Computed values

We ran r2SCAN+rVV10 on the (221) surface plane of AgBiCl$_6$Cs$_2$ double perovskite and found that its specific surface energy is 0.33 J/m^2. When the (101) surface plane of Co$_2$IrSc$_5$ (I4/mcm) is calculated with r2SCAN meta-GGA, the specific surface energy is 1.54 J/m^2. We ran r2SCAN+U+rVV10 on the (01-1) surface of Sc2V2O7 (C2/m) and found that its specific surface energy is 1.22 J/m^2. We ran r2SCAN+rVV10 on the (111) surface plane of Cl$_6$H$_8$N$_2$Pt (Fm$\bar{3}$m) and found that its specific surface energy is 0.18 J/m^2.